Calculated properties

r2SCAN molecular dynamics run on Si(100)-(2×1) with Br-saturated dimers (1 Br on each dimer Si), one impact of a neutral 5 eV Cl atom, incident at 0° to the surface normal, trajectory 0.93 Å from Br (height 2.1 Å above the top) and 0.70 Å from a top-level Si, 0 K slab (remark: not checked against measurements; one trajectory, not a mean) finished: final number of broken substrate bonds = 0.00